We ran r²SCAN-D4/SMD//B3LYP-D4 on the aqueous-phase oxidation of SiF3-Si(SiH3)3 (a model cluster for silicon) by HO2⁻ at the Si-Si bond (3 further explicit waters, etchant at 1 mol/L, multistep oxidation) (remark: this method missed its lab check; the change with temperature is unreliable) and found that its log10 of the Eyring rate per bond in s⁻¹ (80 °C, 1 mol/L of etchant) is 8.5.
We ran r²SCAN-D4/SMD//B3LYP-D4 on the aqueous-phase hydrolysis of the Al-N linkage by water in the Al(OH)2(H2O)-NHAl(OH)2(H2O) cluster representing AlN (3 further explicit waters, in pure water, hydrolysis) (remark: this method missed its lab check; the change with temperature is unreliable; the metal has fewer neighbors than in many solids, so may react far more easily than its film; the metal may hold too few waters; ωB97M-V's barriers on metals are below measured ones; forms with a further bridge, which can be much lower, were left out) and found that its log10 of the Eyring rate per bond in s⁻¹ (80 °C, in pure water) is 4.3 and its log10 of the Eyring rate per bond in s⁻¹ (160 °C, in pure water) is 5.1.
We ran r²SCAN-D4/SMD//B3LYP-D4 on the aqueous oxidation of the Ga-Sb bond of Ga(OH)2(H2O)-SbH2 (a cluster model of GaSb) by H2O2 (3 further explicit waters, etchant at 1 mol/L, multistep oxidation) (remark: this method missed its lab check; the change with temperature is unreliable; B3LYP-D4 and ωB97M-V disagree, so the saddle may be misplaced; the metal has fewer neighbors than in many solids, so may react far more easily than its film; the metal may hold too few waters; ωB97M-V's barriers on metals are below measured ones) and found that its log10 of the Eyring rate per bond in s⁻¹ (80 °C, 1 mol/L of etchant) is 4.0.
When the reaction of F⁻ with the GeH(GeH3)2–H cluster model of Ge that breaks the Ge–H bond in water (3 further explicit waters, etchant at 1 mol/L, direct path with no adduct) is calculated with DLPNO-CCSD(T)/CBS//B3LYP-D4 plus ωB97M-V/SMD solvation (remark: this method missed its lab check; the change with temperature is unreliable; ωB97M-V's barriers for Ge and SiGe are far above those from measured etch rates), the log10 of the Eyring rate per bond in s⁻¹ (80 °C, 1 mol/L of etchant) is -17.2.